Simulation summary

Within PBEsol on rescaled r²SCAN geometries, an excess carbon atom in a-Ta50C25N25 (single cell, highest saddle of the easiest percolating path, neighbours C 1.48, Ta 2.05, Ta 2.08, Ta 2.15 Å, no ZPE) (remark: not checked against measurements; one hop may have a higher saddle; exchange with the host's own atoms wasn't searched, and may be easier; for H in metallic glasses such barriers are mostly above the measured ones; a learned potential made the glass) is found to have an activation energy of permeation (per atom, from diamond) of 2.79 eV and an activation energy of diffusion of 3.23 eV.

Within RPBE on rescaled r²SCAN geometries, an excess fluorine atom in a-Ti47N33O20 (highest transition state along the easiest infinite diffusion path in a single cell, Ti neighbor distances 1.94/1.97/2.01 Å, no ZPVE) (remark: not checked against measurements; the glass itself settled at a saddle, which makes this unsure; for H in metallic glasses such barriers are mostly above the measured ones; a learned potential made the glass) is found to have an activation energy of permeation (per atom, from F2 gas) of -1.52 eV.